When the (0 0 1) surface plane of iron nickel oxide (Fe2NiO3) (I4/mmm) (6.5 Å film) is calculated with PBE, the spin polarisation near the Fermi level is -92.72 % and the largest spin moment on one atom is 3.449 μB.
We ran PBEsol on the (0 1 0) surface plane of nickel germanide (NiGe) (Pmmn) (10.1 Å film) and found that its density of states within about 0.2 eV of the Fermi level is 0.412 states/eV per atom.
When a neutral Te-on-Se antisite in NbMoSe2Te2 (P-6m2) (24-atom cell) is calculated with rev-vdW-DF2, the mean outward shift of the defect site's first shell of neighbours is 0.106 Å and the largest shift of a host atom is 0.113 Å.
When MoGeSi (1 1 0) (I4mm) (6.9 Å film) is calculated with PBEsol, the work function is 4.29 eV.
We ran PBE+D4 on Zn3S2Se (1 0 0) (Imm2) (7.7 Å film) and found that its calculated band gap is 2.35 eV.
We ran PBE on the (11-20) surface plane of cadmium zinc oxide (CdZnO2) (R3m) (5.0 Å film) and found that its ionization energy is 5.67 eV.
We ran PBE+D3(BJ) on In2AlGaSe2Te2 (Pm) and found that its highest zone-centre vibration of the computed cell is 351.1 cm⁻¹ and its energy of mixing from InGaSeTe and InAlSeTe in the Pm structure is 14.82 meV/atom.
When tungsten zirconium molybdenum selenide (WZrMo2Se8) (Pmm2) is calculated with PET-OMAD-S (machine-learned potential) (remark: doubtful: it includes the strain energy of another functional's geometry), the formation energy is -0.75 eV per atom.